Calculated properties

Ga6NP5 (space group C222), -1.2% (001) biaxial strain
functional: PW91
calculated lowest direct band-gap energy E_dir: 0.793 eV

wurtzite ZnS
functional: PBE0@PBE
calculated lowest direct band-gap energy E_dir: 4.199 eV
observed: band gap = 3.91 eV (2H, 2 K, gap at Gamma)

In2GaAlS6 (space group P-6m2)
functional: GW (G0W0@PBE)
calculated lowest direct band-gap energy E_dir: 0.895 eV

NaLiB2O4 (space group I-4), -3.6% axial strain in the [110] direction
functional: SCAN
calculated lowest direct band-gap energy E_dir: 7.483 eV

GeTe (space group P63mc)
functional: HSE06@PBE
calculated lowest direct band-gap energy E_dir: 1.632 eV

PbZnTe2 (space group P3m1)
functional: HSE06@PBE
calculated lowest direct band-gap energy E_dir: 1.492 eV

Sn3SiO8 (space group Immm), +2.25% biaxial strain in the (001) plane, other dimensions held
functional: GGA-PBE
calculated lowest direct band-gap energy E_dir: 0.264 eV

ZrTiSnSe6, sheet
functional: HSE06 hybrid DFT
calculated lowest direct band-gap energy E_dir: 1.190 eV